When the initial uptake of tris(tert-butoxy)(hydroxy)silane with no inhibitor on bare Ru(0001) surface relative to amorphous SiO<sub>2</sub> with 4.1 OH nm⁻² (precursor supplied at 10 Pa) is calculated with transition-state theory on optB88-vdW//r2SCAN+rVV10 (no better than guessing on published processes) (remark: r2SCAN+rVV10 missed its lab check on sticking probabilities; first steps on ideal surfaces, not a film's selectivity; one patch of a glass that a learned potential made; the limits are for a further step that takes 1 s or no time; the slab has a lower form; this approach missed its lab check on selectivity), the lower bound on log10 of the ratio of uptake rates, Ru(0001) to SiO<sub>2</sub>, at 250 °C is 0.0, the lower bound on log10 of the ratio of uptake rates, Ru(0001) to SiO<sub>2</sub>, at 350 °C is 2.9, the maximum log10 ratio of uptake rates, Ru(0001) over SiO<sub>2</sub>, at 250 °C (upper bound) is 3.9 and the maximum log10 ratio of uptake rates, Ru(0001) over SiO<sub>2</sub>, at 350 °C (upper bound) is 4.6.